C10H20O2Si (space group P-1, no. 2)
functional: r2SCAN+rVV10
mean Bader basin volume (H): 6.2 Å³
mean Bader basin volume (Si): 3.6 Å³
mean Bader basin volume (C): 9.0 Å³
mean Bader basin volume (O): 18.2 Å³

BaO4U (space group Pbcm, no. 57)
functional: r2SCAN
mean Bader basin volume (Ba): 23.6 Å³
mean Bader basin volume (U): 14.5 Å³
mean Bader basin volume (O): 14.8 Å³